DFT results

In4GaSb2As3 (Cm, No. 8) by LDA → energy relative to the composition-weighted average of In4GaAs5 and In4GaSb5 in their Imm2 forms 20.08 meV atom⁻¹